Calculated properties

We ran MACE-MPA-0 (machine-learned potential) on ScNbAl4 [F-43m] and found that its lowest optical phonon at the zone centre (negative if imaginary) is 112.0 cm⁻¹.
We ran GGA-PBEsol on La4Mg3Ga [R-3m] (at 3 GPa) and found that its lowest optical phonon at the zone centre (negative if imaginary) is 69.57 cm⁻¹.